Calculated properties

Task: estimate the r2SCAN+rVV10 result for the etch step (*O)2SiCl2 + HF(g) → (*O)SiCl2F + *OH (HF breaking the Si-O back bond; once the site has reacted with 1 HCl) on α-cristobalite SiO2(101) with 4.9 single silanols per nm² (1.63 nm² cell) (remark: this method missed its lab check on barriers).
Answer: activation energy Ea with respect to the adsorbed reactant state 1.64 eV, barrier height relative to the separated reactants 1.00 eV and energy barrier for the reverse reaction 1.05 eV